rhombohedral Ta2B2As (R-3m)
functional: vdW-DF3-opt2
volumetric mass density: 12.32 g/cm3
formation energy ΔE_cp relative to the most competing phases: 168 meV/atom
DOS at E_F: 0.34 per eV per atom

CdGeN2 (I-42d)
functional: DFT-r2SCAN
net spin moment: 0.0 Bohr magnetons per atom

tetragonal Fe8Co3Ni (P4/mmm)
functional: DFT-r2SCAN
elastic shear modulus: 109 GPa
modulus of elasticity: 276 GPa

hexagonal YMgGa (P6_3/mmc)
functional: Meep, on r2SCAN
wire-grid extinction ratio (ER) at λ = 365 nm: 33.3 dB
optical transmission through the wire-grid polarizer (WGP) at 365 nm: 65 %

hexagonal Ti4SnC3 (P6_3/mmc), (10-12)-oriented surface
functional: DFT-PBEsol
E_vac − E_F: 3.6 eV

NaFe(SeO3)2 (P-3m1)
functional: DFT-HSE06
HSE06 frequency of the strongest IR mode: 708 cm⁻¹
IR intensity of the strongest mode (HSE06): 3777 km/mol per formula unit
ΣI_IR/V (all modes, HSE06): 43.97 km/mol per Å³
relative contribution of the most intense peak to the total infrared intensity at the HSE06 level: 54 %
maximum phonon frequency ω_max at Γ (HSE06, no NAC): 856 cm⁻¹

Sc4O2S3 (P63/mmc)
functional: DFT-r2SCAN
ω_p,mid/ω_p,max (principal values): 1
flat-surface solar absorptance: 64 %
LSPR quality factor −ε′/ε″ (λ = 1064 nm): 0.44
R(1064 nm): 60 %
absolute reflectance anisotropy between polarizations at 1064 nm: 31 points

tetragonal NbBO4 (I4_1/a)
functional: DFT-r2SCAN
bulk modulus: 297 GPa